First-principles data

Formula & Space group & Method & Result \\
\hline
C12H11N3O5 & P21, no. 4 & r²SCAN+rVV10 & me* along b 13 m0; electron effective mass along a direction 2° from [100] 14 m0 \\
I-copper tungsten sulfide & - & r²SCAN+rVV10 & electron effective mass in the ab plane 0.98 m0; electron effective mass along the c axis 8.2 m0 \\
K2NiCl2F2 & C2/m, no. 12 & r²SCAN+U & me* along b 2.4 m0; electron effective mass along the c axis 8.6 m0 \\
K4InPu3O12 & I4/mmm, no. 139 & DFT (r2SCAN) & electron effective mass in the ab plane 23 m0; electron effective mass along the c axis 16 m0 \\